{"formula": "Ba2PuTcO6", "sg": "#225", "xc": "r²SCAN shifted to the HSE06 gap", "refractive index n (λ → ∞)": 2.26, "electronic contribution to the dielectric constant": 5.12, "optical constant n at 589 nm": 2.38, "Abbe number": 10, "threshold energy for direct absorption of 1 per micrometer [eV]": 2.76, "calculated absorption onset relative to the band gap [eV]": 0.05}
{"formula": "Rb3Sr3IO8", "sg": "#166", "xc": "r²SCAN shifted to the HSE06 gap", "refractive index n (λ → ∞)": 1.70, "electronic contribution to the dielectric constant": 2.88, "optical constant n at 589 nm": 1.73, "long-wavelength Δn": 0.014, "Δn at 589 nm": 0.015, "threshold energy for direct absorption of 1 per micrometer [eV]": 3.96}
{"formula": "Bi2NiAlO6", "sg": "#146", "xc": "r²SCAN+U shifted to the HSE06 gap", "refractive index n (λ → ∞)": 2.81, "electronic contribution to the dielectric constant": 7.92, "optical constant n at 589 nm": 1.86, "long-wavelength Δn": 0.518, "Δn at 589 nm": 0.762, "threshold energy for direct absorption of 1 per micrometer [eV]": 1.23}
{"formula": "NaGdCu2F8", "sg": "#97", "xc": "r²SCAN shifted to the HSE06 gap", "refractive index n (λ → ∞)": 1.50, "electronic contribution to the dielectric constant": 2.24, "optical constant n at 589 nm": 1.50, "long-wavelength Δn": 0.024, "Δn at 589 nm": 0.026, "Abbe number": 86}
{"formula": "Er2Be2GeO7", "sg": "#113", "xc": "r²SCAN shifted to the HSE06 gap", "refractive index n (λ → ∞)": 1.83, "electronic contribution to the dielectric constant": 3.33, "optical constant n at 589 nm": 1.85, "long-wavelength Δn": 0.029, "Δn at 589 nm": 0.031, "Abbe number": 59}
{"formula": "MgGa2I8", "sg": "#12", "xc": "r²SCAN+rVV10 shifted to the HSE06 gap", "refractive index n (λ → ∞)": 2.08, "electronic contribution to the dielectric constant": 4.33, "optical constant n at 589 nm": 2.17, "long-wavelength Δn": 0.095, "Δn at 589 nm": 0.114, "Abbe number": 15}
{"formula": "ordered KAsSe1.5S0.5", "sg": "#1", "xc": "r²SCAN+rVV10 shifted to the HSE06 gap", "refractive index n (λ → ∞)": 2.53, "electronic contribution to the dielectric constant": 6.40, "optical constant n at 589 nm": 2.93, "long-wavelength Δn": 0.887, "Δn at 589 nm": 1.443, "threshold energy for direct absorption of 1 per micrometer [eV]": 2.36}
{"formula": "K2NaThF8", "sg": "#47", "xc": "r²SCAN shifted to the HSE06 gap", "refractive index n (λ → ∞)": 1.46, "electronic contribution to the dielectric constant": 2.12, "optical constant n at 589 nm": 1.47, "long-wavelength Δn": 0.119, "Δn at 589 nm": 0.138, "Abbe number": 47}
{"formula": "BiICl2", "sg": "#12", "xc": "r²SCAN shifted to the HSE06 gap + spin-orbit coupling", "refractive index n (λ → ∞)": 2.35, "electronic contribution to the dielectric constant": 5.53, "optical constant n at 589 nm": 2.65, "long-wavelength Δn": 0.345, "Δn at 589 nm": 0.579, "threshold energy for direct absorption of 1 per micrometer [eV]": 2.38}
{"formula": "lanthanum selenate", "sg": "#15", "xc": "r²SCAN shifted to the HSE06 gap", "refractive index n (λ → ∞)": 1.72, "electronic contribution to the dielectric constant": 2.95, "optical constant n at 589 nm": 1.74, "long-wavelength Δn": 0.032, "Δn at 589 nm": 0.034, "Abbe number": 51}
{"formula": "MnSbO4", "sg": "#65", "xc": "r²SCAN+U shifted to the HSE06 gap", "refractive index n (λ → ∞)": 2.04, "electronic contribution to the dielectric constant": 4.16, "optical constant n at 589 nm": 2.10, "long-wavelength Δn": 0.268, "Δn at 589 nm": 0.288, "Abbe number": 24}
{"formula": "Rb3Mn2GeCl9", "sg": "P-3m1", "xc": "r²SCAN+U+rVV10 shifted to the HSE06 gap", "refractive index n (λ → ∞)": 1.86, "electronic contribution to the dielectric constant": 3.46, "optical constant n at 589 nm": 1.91, "long-wavelength Δn": 0.001, "Δn at 589 nm": 0.004, "Abbe number": 21}
{"formula": "Na2SrThTe4", "sg": "#10", "xc": "r²SCAN+rVV10 shifted to the HSE06 gap", "refractive index n (λ → ∞)": 2.53, "electronic contribution to the dielectric constant": 6.41, "optical constant n at 589 nm": 2.85, "long-wavelength Δn": 0.133, "Δn at 589 nm": 0.206, "threshold energy for direct absorption of 1 per micrometer [eV]": 2.64}
{"formula": "Mn2NbO3(PO4)", "sg": "#8", "xc": "r²SCAN+U shifted to the HSE06 gap", "refractive index n (λ → ∞)": 1.88, "electronic contribution to the dielectric constant": 3.54, "optical constant n at 589 nm": 1.93, "long-wavelength Δn": 0.087, "Δn at 589 nm": 0.098, "Abbe number": 27}
{"formula": "BaHfGe2O7", "sg": "C2", "xc": "r²SCAN shifted to the HSE06 gap", "refractive index n (λ → ∞)": 1.81, "electronic contribution to the dielectric constant": 3.29, "optical constant n at 589 nm": 1.84, "long-wavelength Δn": 0.044, "Δn at 589 nm": 0.046, "Abbe number": 49}
{"formula": "ZnBr2", "sg": "I41/acd", "xc": "r²SCAN+rVV10 shifted to the HSE06 gap", "refractive index n (λ → ∞)": 1.88, "electronic contribution to the dielectric constant": 3.55, "optical constant n at 589 nm": 1.93, "long-wavelength Δn": 0.002, "Δn at 589 nm": 0.002, "Abbe number": 30, "measured": "refractive index = 1.818 (at 589 nm)"}
{"formula": "C12H16ClN", "sg": "#4", "xc": "r²SCAN+rVV10 shifted to the HSE06 gap", "refractive index n (λ → ∞)": 1.66, "electronic contribution to the dielectric constant": 2.76, "optical constant n at 589 nm": 1.69, "long-wavelength Δn": 0.197, "Δn at 589 nm": 0.218, "Abbe number": 32}
{"formula": "LaCrPuO6", "sg": "#163", "xc": "r²SCAN shifted to the HSE06 gap", "refractive index n (λ → ∞)": 2.36, "electronic contribution to the dielectric constant": 5.55, "optical constant n at 589 nm": 3.09, "long-wavelength Δn": 0.392, "Δn at 589 nm": 1.065, "threshold energy for direct absorption of 1 per micrometer [eV]": 2.07}
{"formula": "Y3TeI7", "sg": "#156", "xc": "r²SCAN shifted to the HSE06 gap + spin-orbit coupling", "refractive index n (λ → ∞)": 2.19, "electronic contribution to the dielectric constant": 4.81, "optical constant n at 589 nm": 2.34, "long-wavelength Δn": 0.061, "Δn at 589 nm": 0.092, "threshold energy for direct absorption of 1 per micrometer [eV]": 2.83}
{"formula": "C32H20N4", "sg": "#2", "xc": "r²SCAN+rVV10 shifted to the HSE06 gap", "refractive index n (λ → ∞)": 2.02, "electronic contribution to the dielectric constant": 4.07, "optical constant n at 589 nm": 2.39, "long-wavelength Δn": 0.792, "Δn at 589 nm": 1.539, "threshold energy for direct absorption of 1 per micrometer [eV]": 2.47}
{"formula": "SrZr(AsO4)2", "sg": "#164", "xc": "r²SCAN shifted to the HSE06 gap", "refractive index n (λ → ∞)": 1.74, "electronic contribution to the dielectric constant": 3.03, "optical constant n at 589 nm": 1.77, "long-wavelength Δn": 0.048, "Δn at 589 nm": 0.049, "Abbe number": 45}
{"formula": "ordered CaSe0.25S0.75", "sg": "#123", "xc": "r²SCAN shifted to the HSE06 gap", "refractive index n (λ → ∞)": 2.16, "electronic contribution to the dielectric constant": 4.66, "optical constant n at 589 nm": 2.25, "long-wavelength Δn": 0.001, "Δn at 589 nm": 0.002, "Abbe number": 18}
{"formula": "NaSrP3O9", "sg": "#2", "xc": "r²SCAN shifted to the HSE06 gap", "refractive index n (λ → ∞)": 1.57, "electronic contribution to the dielectric constant": 2.47, "optical constant n at 589 nm": 1.58, "long-wavelength Δn": 0.026, "Δn at 589 nm": 0.027, "Abbe number": 84}
{"formula": "CaPuO4", "sg": "#166", "xc": "r²SCAN shifted to the HSE06 gap", "refractive index n (λ → ∞)": 2.51, "electronic contribution to the dielectric constant": 6.32, "optical constant n at 589 nm": 2.88, "long-wavelength Δn": 0.285, "Δn at 589 nm": 0.659, "threshold energy for direct absorption of 1 per micrometer [eV]": 2.28}
{"formula": "Zn2Ni11O13", "sg": "#71", "xc": "r²SCAN+U shifted to the HSE06 gap", "refractive index n (λ → ∞)": 2.17, "electronic contribution to the dielectric constant": 4.73, "optical constant n at 589 nm": 2.24, "long-wavelength Δn": 0.009, "Δn at 589 nm": 0.010, "Abbe number": 25}
{"formula": "LiCr2AsO6", "sg": "R3", "xc": "r²SCAN+U shifted to the HSE06 gap", "refractive index n (λ → ∞)": 2.05, "electronic contribution to the dielectric constant": 4.21, "optical constant n at 589 nm": 2.10, "long-wavelength Δn": 0.005, "Δn at 589 nm": 0.009, "Abbe number": 31}
{"formula": "BaCr2Se4", "sg": "Pmmn", "xc": "r²SCAN+rVV10 shifted to the HSE06 gap", "refractive index n (λ → ∞)": 2.81, "electronic contribution to the dielectric constant": 7.87, "optical constant n at 589 nm": 3.52, "long-wavelength Δn": 0.178, "Δn at 589 nm": 0.504, "threshold energy for direct absorption of 1 per micrometer [eV]": 1.96}
{"formula": "Cs2KU2O7", "sg": "#63", "xc": "r²SCAN+U shifted to the HSE06 gap", "refractive index n (λ → ∞)": 1.95, "electronic contribution to the dielectric constant": 3.82, "optical constant n at 589 nm": 2.00, "long-wavelength Δn": 0.029, "Δn at 589 nm": 0.023, "Abbe number": 26}
{"formula": "KBeScS3", "sg": "#63", "xc": "r²SCAN shifted to the HSE06 gap", "refractive index n (λ → ∞)": 2.20, "electronic contribution to the dielectric constant": 4.82, "optical constant n at 589 nm": 2.31, "long-wavelength Δn": 0.153, "Δn at 589 nm": 0.207, "Abbe number": 14}
{"formula": "BaScReO6", "sg": "P312", "xc": "r²SCAN shifted to the HSE06 gap", "refractive index n (λ → ∞)": 2.09, "electronic contribution to the dielectric constant": 4.37, "optical constant n at 589 nm": 2.18, "long-wavelength Δn": 0.046, "Δn at 589 nm": 0.053, "Abbe number": 17}
{"formula": "Pb7Br2F12", "sg": "P-6", "xc": "r²SCAN shifted to the HSE06 gap", "refractive index n (λ → ∞)": 1.97, "electronic contribution to the dielectric constant": 3.89, "optical constant n at 589 nm": 2.02, "long-wavelength Δn": 0.035, "Δn at 589 nm": 0.040, "Abbe number": 29}
{"formula": "CsYTe2", "sg": "#166", "xc": "r²SCAN shifted to the HSE06 gap + spin-orbit coupling", "refractive index n (λ → ∞)": 2.45, "electronic contribution to the dielectric constant": 6.02, "optical constant n at 589 nm": 2.76, "long-wavelength Δn": 0.103, "Δn at 589 nm": 0.207, "threshold energy for direct absorption of 1 per micrometer [eV]": 2.57}